First-principles data

With r2SCAN, we obtain for Mg-on-Hf substitutional defect near the amorphous HfO2/amorphous InGaZn4O7 heterointerface (0.7 Å from interface 1 in a-HfO2, coordinated by 5 O) (remark: one site in one model; involves a charge at which the stack's own anions bond to each other; the same calculation in HSE06 missed its lab check) an effective correlation energy U_eff at charge state 0 of 0.32 eV.
Calculations on α-quartz SiO2(10-10) with 7.6 vicinal silanols per nm², after adsorbing 4.6 HCl per nm² (cell area 1.31 nm²) with r2SCAN+rVV10 yield a total number of ruptured back bonds in the cell of 0.
With HISS, we obtain for interstitial C near the interface of Al2O3 on 4H-SiC(0001) (1.1 Å into the amorphous Al2O3 from interface 1, the Si face, (0001), of 4H-SiC against Al2O3, bonded to 1 Al + 2 O at charge +2, bonded to 3 Al + 1 O at charge -2, Fermi level at the VBM of 4H-SiC, against graphite) (remark: one site in one model; includes a wider rearrangement of the stack; the defect moves or rebonds away from this site; not converged with the cell's size; its depth differs with its charge; not checked against measurements) a formation energy (q = -2) of 9.20 eV.
With rev-vdW-DF2, we obtain for the reaction Ti(N(CH3)2)Cp(NH)* + H* → TiCp(NH)* + HN(CH3)2* on N/Ti-terminated TiN(100) (remark: the saddle is only one stage's, and another may be higher; DFT didn't follow the whole path) a transition-state Ti–N bond length for the bond being broken of 2.16 angstrom, a r(N···H) of the newly forming bond in the transition structure of 1.36 angstrom, a rigid-slab imaginary frequency at the first-order saddle point, given as a positive number of 1392 cm⁻¹, a net Bader charge of the adsorbate at the transition state of 0.08 e and a ZPVE correction to the forward barrier height of 0.02 eV.
With LAK on r2SCAN geometries, we obtain for an O atom (bonded to 2 In, 1 Ga and 1 Zn; 3.56 Å from the defect) at an O vacancy (charge 0; the missing O was bonded to 3 Ga; nearest metals Ga at 1.5 Å, Ga at 1.7 Å, Ga at 2.5 Å, Ga at 3.3 Å and Ga at 3.5 Å) in amorphous In-Ga-Zn oxide (In:Ga:Zn = 1:4:1) (remark: such values missed their lab check; a learned potential made the glass; the sign means little, as η is near 1) a ¹⁷O quadrupolar coupling constant C_Q of -2.13 MHz.
With rev-vdW-DF2, we obtain for CH3O on the cymene-covered Ru(10-15) surface (0.6 cymene nm⁻²) (1.69 nm² cell, cymene: p-cymene) (remark: this method missed its lab check on clean surfaces; the search may have missed a lower arrangement of the layer; the clean surface's cell may differ in width) a shift in adsorption energy vs. the clean surface (positive if weaker) of -0.03 eV.
Calculations on one Pb atom on free-standing monolayer 1T-HfS2 with two S vacancies, one in each face and as close as they can be (where it lands) with r2SCAN+rVV10 yield an electrons lost by Pb according to Bader charge analysis of 0.39 e, a shortest Pb-S distance of 2.76 angstrom and a shortest Pb-Hf distance of 3.30 angstrom.
With DD-PBE0 on HSE06 geometries, we obtain for the Ni_Si defect in sinoite (disilicon dinitride oxide) (charge 0, spin 2, about C1 symmetry, nucleus: Si with 1 O at 1.61 Å and 3 N at 1.71 to 1.76 Å, 3.1 Å from the atom with the most spin) a N↑ − N↓ in the atom's Voronoi cell of 0.003 electrons.
With HISS, we obtain for interstitial O near the SiO2/Si(001) interface under 1.5% biaxial compressive strain (Δz = 0.1 Å into Si from interface 1, 2 Si bonded in the 0 state, 2 Si in the -2 state) (remark: one site in one model; one charge is only metastable; its rebonding leaves an atom further out short of a bond; the same calculation in HSE06 missed its lab check) a defect level (0/-1) above EV of silicon of 4.06 eV and a defect level (-1/-2) above EV of silicon of 1.32 eV.
Calculations on a Ga atom (bonded to 3 O at 1.79 to 1.83 Å and 1 F at 1.93 Å; bonded to the added F; 0.6 Å into the amorphous InGaZnO4 from the interface) at an O vacancy with added 2 F (charge 0; 2.4 Å into the amorphous Al2O3 from the interface) in a stack of non-crystalline Al2O3 layer over a non-crystalline InGaZnO4 underlayer with HSE06 ΔSCF (remark: atoms' shifts narrowly missed their lab check; one small model of the interface) yield a Ga 2p core-level shift relative to the same atom in the defect-free structure of 0.49 eV.
Calculations on one impact of a neutral 25 eV Ar atom on Si(100)-(2×1), with one H on each dimer atom, after adding 5.1 HF per nm² (normal impact, aimed 0.1 Å from the top Si atom, perpendicular distances of the path 1.17 Å to H 1.0 Å above the top and 1.29 Å to H 0.5 Å above the top, slab temperature 0 K, at the largest force on the projectile) with PBEsol on r2SCAN geometries (remark: not checked against measurements; one trajectory, not a mean) yield a potential energy with respect to the substrate at rest and the projectile at infinite separation of 11.29 eV.
With RPBE//rev-vdW-DF2, we obtain for AlH2(N(CH3)2) adsorbed on Al-terminated D023-ZrAl3(110) (remark: the same calculation in rev-vdW-DF2 missed its lab check on binding energies) a ΔG_ads (harmonic approximation, 200 °C, 10 Pa) of -0.27 eV, a ΔG_ads (harmonic approximation, 300 °C, 10 Pa) of 0.01 eV and a ΔG_ads (harmonic approximation, 400 °C, 10 Pa) of 0.29 eV.
Calculations on trigonal tin(IV) sulfide (space group P-3m1, trigonal) (1T phase, [2-1-10] uniaxial tensile loading, remaining stresses relaxed to zero) with rev-vdW-DF2 (remark: the same calculation in r2SCAN+rVV10 missed its lab check; in r2SCAN+rVV10 an instability sets in before the peak) yield an ideal strength in tension (first peak of the true stress vs. strain curve) of 10.7 GPa.
Calculations on an O atom (bonded to 3 In; 3.90 Å from the defect) at interstitial H (charge -1; as a hydroxyl; nearest metals Ga at 2.3 Å, In at 2.7 Å, In at 2.8 Å, In at 2.9 Å and In at 3.1 Å) in amorphous In-Ga-O with In:Ga = 3:1 with r2SCAN (remark: such values missed their lab check; a learned potential made the glass; metals trap two of the electrons, and in HSE06 such forms are almost never as stable as charge +1; includes a lasting rearrangement of the glass) yield a ¹⁷O quadrupolar coupling constant C_Q of -3.34 MHz and a quadrupole asymmetry parameter η of 0.86.
With PBEsol ΔSCF on r2SCAN+rVV10 geometries, we obtain for a surface Zr atom (bonded to 6 O, and to F of the adsorbate; 1.6 Å below the adsorbate-free surface's top heavy atom) beside intact adsorbed CHF3 on hydroxylated (-111) face of monoclinic-phase ZrO2 bearing 4.5 bridging OH groups per square nanometer (surface coverage 0.75 nm⁻²) (remark: its lab check passed, but had no case like this; its calibration, in a metal, may not carry over; less sure for a transition metal in a compound) a Zr 3d5/2 binding energy (referenced to the vacuum level of the adsorbate-free surface, calibrated to one measured line) of 185.63 eV.
Calculations on the etch step *Ti + *I → TiI(g) (the Ti is an adatom, and takes I from the terrace) on Ti(0001) with 0.8 I per nm² on its terrace (1.19 nm² cell) with RPBE//r2SCAN+rVV10 (remark: not checked against measurements; its electronic state is in doubt; r2SCAN+rVV10's magnetism here may be an artefact) yield a ΔE_rxn (to adsorbed products) of -0.09 eV.
With optB88-vdW//rev-vdW-DF2, we obtain for (CH3)3CNH2 adsorbed on Mo(110) precovered with 10.7 CO per nm² (1.12 nm² cell) (remark: the same calculation in rev-vdW-DF2 missed its lab check on clean surfaces) an adsorption energy ΔE_ads (exothermic negative) of -0.51 eV.
With PBEsol on HSE06 geometries, we obtain for N on O's site next to interstitial Li in beta-Ga2O3 (space group C2/m) (charge +1, spin 1/2, on the O site with 3 Ga at a mean 1.87 Å, about C1 symmetry, nucleus: Ga with 3 O at 1.84 to 1.87 Å and 1 N at 1.89 Å, 1.89 Å from the atom with the most spin) (remark: the isotropic part lacks core polarization) a Fermi contact term for ⁶⁹Ga of -114 MHz and a ⁶⁹Ga anisotropic hyperfine parameter b (A∥ = a + 2b) of 2.76 MHz.
Calculations on Sc/P co-substituted Pca2₁ HfO2 (Sc on 6.25% of cation sites, P on 6.25% of cation sites) (cell and ions relaxed to zero stress, single Hf28Sc2P2O64 SQS cell, single-domain state, 1 along the long axis, 3 along P measured from the fluorite phase) with LDA (remark: not checked against measurements) yield a stiffness tensor element c11 of 327 GPa, a stiffness tensor element c22 of 342 GPa, a stiffness tensor element c33 of 371 GPa, a stiffness tensor element c23 of 126 GPa, a stiffness tensor element c13 of 118 GPa and a stiffness tensor element c12 of 126 GPa.
With ωB97X-D3(BJ), we obtain for the reactant complex of the gas-phase reaction Mo(MeCp)(CO)(NO) + C6H5OH → MoH(OC6H5)(MeCp)(CO)(NO) (singlet; second reactant: a molecular model of a phenolic hydroxyl; surface modeled: an oxidised carbon mask, or a resist) a H-O bond length (bond that breaks during the reaction) of 0.97 angstrom, a Mayer bond order for the hydrogen–oxygen bond that undergoes cleavage in the reaction of 0.95, a molybdenum–hydrogen distance for the bond that the reaction forms of 3.89 angstrom, a Mayer bond order of the Mo–H bond formed in the reaction of 0.00, a molybdenum–oxygen distance for the bond that the reaction forms of 4.01 angstrom and a Mayer bond order of the Mo–O bond formed in the reaction of 0.00.
With optB88-vdW//rev-vdW-DF2, we obtain for the Si2H6* → SiH3SiH2* + H* step on PtSi(011) with Si termination, axes b < a < c, and 6.3 Cl per nm² preadsorbed (A = 1.58 nm²) (remark: not checked against measurements; the surface itself rearranges) a reaction energy for separately adsorbed reactants and products of 0.39 eV.
Calculations on the adsorbed product of the step OMe* → H2C=O* + H* (earlier: OMe is adsorbed alone) on clean (111) surface of iridium (surface coverage 0.98 nm⁻²) with r2SCAN on r2SCAN+rVV10 geometries (remark: the product may have lower forms) yield a Φ_(surface+adsorbate) of 5.28 eV.
Calculations on the gas–solid reaction ScI3(g) + 5/2 SiH2Cl2(g) → ScSi(s) + 3/2 SiI2(g) + 5 HCl(g), written per ScI3 molecule with r2SCAN+rVV10//rev-vdW-DF2 (remark: this method missed its lab check, putting depositions too far uphill) yield a ΔE_elec of reaction of 6.77 eV, a Gibbs reaction energy at 200 °C, all gases at 1 bar each of 4.86 eV, a Gibbs reaction energy at 300 °C, all gases at 1 bar each of 4.49 eV and a Gibbs reaction energy at 400 °C, all gases at 1 bar each of 4.12 eV.
Calculations on *SiCl2I → *SiClI + *Cl on the Co/Si-terminated CoSi2(110) facet with RPBE//rev-vdW-DF2 yield an energy barrier for the surface reaction from the adsorbed initial state of 0.50 eV.